Calculated properties

Compound & System & Theory & Remark & Result \\
\hline
isolated slab with 6 metal-atom layers built from bulk antipolar Pbca ZrO₂ in the (100) orientation & indexed on a 10.1 × 5.3 × 5.1 Å cell, with 2 × (O replaced by NH) on each face per 27 Å² cell & HSE06 on r²SCAN+rVV10 geometries & not checked against measurements; sensitive to the arrangement of H; the k-mesh can miss a band edge & IP (average of both sides) 6.21 eV; EA (average of both surfaces) 1.60 eV; calculated E_gap (counting any surface states) 4.61 eV \\
freestanding (100)-oriented Hf₀.₅Zr₀.₅O₂ thin film 6 cation layers thick, cut from the ferroelectric orthorhombic Pca2_1 phase & polar axis c, Hf and Zr in alternate planes, with 2 HF taken up on each face per 26 Å² cell & r²SCAN+rVV10 & not checked against measurements; sensitive to the arrangement of H; the k-mesh can miss a band edge & ionisation potential at the positive polar surface 7.60 eV; ionization energy of the negative polar surface 7.78 eV; χ (P⁺ surface) 3.10 eV; electron affinity of the negative polar surface 3.28 eV; calculated E_gap (counting any surface states) 4.50 eV \\
freestanding (011)-oriented HfO₂ thin film 8 cation layers thick, cut from the ferroelectric orthorhombic Pca2_1 phase & polar axis c, at +1.5% biaxial strain, bare & r²SCAN+rVV10 & the same calculation in HSE06 missed its lab check; it may have no barrier to the lower form; only metastable; the k-mesh can miss a band edge & ionization energy (IE) from the bulk VBM at the face with positive polarization charge 5.42 eV; ionisation energy from the bulk band edge (polarisation's negative face) 7.14 eV \\
free-standing brookite TiO₂(100) slab with 6 cation layers & indexed on a 9.2 × 5.4 × 5.1 Å cell, with 4 H2O taken up on each face per 28 Å² cell & r²SCAN+rVV10 & not checked against measurements; some molecules are loosely bound and turn easily; sensitive to the arrangement of H; the k-mesh can miss a band edge & IP (average of both sides) 6.71 eV; EA (average of both surfaces) 4.00 eV; calculated E_gap (counting any surface states) 2.71 eV \\
(2̄01)-oriented freestanding β-Ga₂O₃ (C2/m) film 10 cation layers thick & indexed on a 12.2 × 3.0 × 5.8 Å cell, bare & r²SCAN+rVV10 & not checked against measurements; the k-mesh can miss a band edge & IP (average of both sides) 8.02 eV; EA (average of both surfaces) 5.26 eV; calculated E_gap (counting any surface states) 2.76 eV \\